Simulation summary

With DFT-LDA, we obtain for LiCuAl2O4 (R-3m) (1 + 1 superlattice) an effective mass of electrons of 0.54 m₀.
Calculations on Rb2PdF2Cl2 (Pmm2) with TM yield an effective mass of electrons of 1.42 m₀.
With MS0, we obtain for In2ZrF6 (P-3m1) an effective mass of electrons of 0.60 m₀.
With DFT (r2SCAN), we obtain for Cd7Se3Te4 (R3m) an effective mass of electrons of 0.09 m₀.
Calculations on SnPtS3Se (Cm) with rVV10 (remark: doubtful) yield an effective mass of electrons of 0.44 m₀.
Calculations on Sc2GaAl2N5 (I-4m2) with revTPSS yield an effective mass of electrons of 0.42 m₀.
Calculations on CaAlAsO (P63mc) with DFT (PBEsol) yield an effective mass of electrons of 0.31 m₀.
With r2SCAN+D3(BJ), we obtain for Re2MoS4SeTe (Cm) (remark: doubtful: the gap is so narrow that the bands may be inverted) an effective mass of electrons of 0.80 m₀.
With DFT-LDA, we obtain for K2PdH6 (Fm-3m) an effective mass of electrons of 0.55 m₀.
With AM05, we obtain for Rb2PdSeS (C2/m) (remark: doubtful) an effective mass of electrons of 0.66 m₀.
Calculations on K4H4Te3S (P1) with rev-vdW-DF2 yield an effective mass of electrons of 0.19 m₀.
Calculations on ordered Mg0.2Cd0.4Zn0.4O (Imm2) with WC yield an effective mass of electrons of 0.12 m₀.